Simulation summary

Formula; System; Method; Remark; Result
an O vacancy with added S near the interface of amorphous SiO2 on amorphous InGaZnO4 (model 2); 1.2 Å into the amorphous InGaZnO4 from interface 1; HSE06; "one site in one model; a metastable level; the glass itself may hold the carrier; its depth differs with its charge; this method missed its lab check"; thermodynamic transition level ε(+2/+1) relative to the valence band maximum of amorphous InGaZnO4 2.35 eV
interstitial H near the interface of amorphous Al2O3 on amorphous InGaZnO4; 5.2 Å into the amorphous Al2O3 from interface 2, bonded to 1 O at charge +1, bonded to 1 Al at charge -1; HSE06; "one site in one model; one charge is only metastable; this method missed its lab check"; "thermodynamic transition level ε(+1/0) relative to the valence band maximum of amorphous InGaZnO4 5.56 eV; CTL (+1/0) depth below the a-InGaZnO4 CBM -2.94 eV; thermodynamic transition level ε(+1/0) relative to the valence band maximum of amorphous Al2O3 5.25 eV; CTL (+1/0) depth below the a-Al2O3 CBM 0.19 eV; thermodynamic transition level ε(+1/-1) relative to the valence band maximum of amorphous InGaZnO4 3.74 eV; CTL (+1/-1) depth below the a-InGaZnO4 CBM -1.12 eV"